[r2SCAN+rVV10] a rearranged form of hydroxylated tetragonal SrTiO3(001), SrO-ended, with OH that bridge two Sr and lattice OH, after adsorbing 3.3 HCl per nm², 1.21 nm² cell (remark: a rebuilt layer, which a real surface needn't reach; from a provisional projection): bond-averaged Cl-Sr ICOHP for added Cl atoms with Sr coordination number 1 = -1.09 eV, ICOBI bond index of the Cl–Sr bonds, averaged over added Cl with Sr coordination number 1 = 0.15